{"formula": "RbLa2PS2", "sg": "#164", "xc": "G₀W₀@r2SCAN", "computed Eg (G0W0) [eV]": 1.96}